{"compound": "B2 ZnY", "system": "face: (1 0 0)", "method": "PET-OMat, on slabs that it relaxed and DFT didn't", "mean surface energy γ of the equilibrium morphology, with slab geometries optimised by an ML potential alone [J/m2]": 0.90, "surface area contribution of the main facet family to the equilibrium morphology (slabs optimised with an ML potential alone) [%]": 93, "Wulff shape flatness (slabs relaxed with an MLIP only)": 1, "elongation ratio of the Wulff construction (ML-potential-relaxed slabs, no DFT relaxation)": 1, "Wulff shape sphericity from slabs relaxed only with a machine-learned potential": 0.92, "{100} area fraction of the Wulff shape (slabs relaxed by MLIP only) [%]": 7}
{"compound": "AlMg₂LiO₄", "space_group": "Cmmm", "method": "r²SCAN", "heat of formation [eV/atom]": -2.96}
{"compound": "TiCoS₂", "space_group": "P-3m1", "system": "(0001) surface", "method": "r²SCAN", "work function Φ [eV]": 5.81}
{"compound": "Si: the Si(001) surface with 1 Ge and 3 O added, and 1 Si removed, structure 127378", "method": "Our DFT code (PBEsol)", "energy change from the start [eV]": -4.85}
{"compound": "ZnTe-based alloy (CdTe fraction: 1%, dopant: As, doping level: 10^17.5/cm³, growth temp.: 700 °C, anion share: 0)", "method": "Our DFT code (r2SCAN)", "log10 of the p-type carrier density in 1/cm³": 17.43, "supersaturation in energy terms [eV]": -0.996}
{"compound": "CuKrI", "space_group": "P4/nmm", "method": "r2SCAN+rVV10", "density [g/cm^3]": 4.70, "energy above the lowest-energy combination of other phases [meV/atom]": 27, "cohesive energy per atom [eV/atom]": 2.01}
{"compound": "Os(0001)-supported Os₃Ag at 400 °C under a pressure of 100 Pa", "method": "VASP (RPBE)", "remark": "counted from water less hydrogen", "energy of adsorbed oxygen [eV]": -0.40}
{"compound": "Zn₂BaF₆", "space_group": "P-31m", "method": "r²SCAN", "net magnetization [Bohr magnetons per atom]": 0.00}
{"compound": "AcRhSb", "space_group": "P-6m2", "system": "no spin", "method": "r²SCAN", "density [g/cm^3]": 9.25, "cohesive energy per atom [eV/atom]": 4.87, "electronic density of states at the Fermi level N(EF) [per eV per atom]": 0.72}
{"compound": "K₂SiCl₆", "space_group": "Fm-3m", "method": "r2SCAN+rVV10", "density [g/cm^3]": 2.44, "energy above the lowest-energy combination of other phases [meV/atom]": 24, "cohesive energy per atom [eV/atom]": 3.44}
{"compound": "SrSiN₂", "space_group": "P2₁/c", "method": "r²SCAN", "density [g/cm^3]": 4.33, "energy above the lowest-energy combination of other phases [meV/atom]": -90, "cohesive energy per atom [eV/atom]": 5.40}
{"compound": "MnBrCl", "space_group": "Pmm2", "system": "bands: r2scan", "method": "constrained RPA (on r2SCAN's bands without spin)", "U_cRPA (frontier d bands) [eV]": 5.3, "on-site exchange interaction J of the frontier d bands in the constrained random-phase approximation [eV]": 0.48, "U/W (cRPA, frontier d bands)": 2.51, "ratio (cost of electron transfer between two ions)/(orbital broadening by hopping)": 6.60}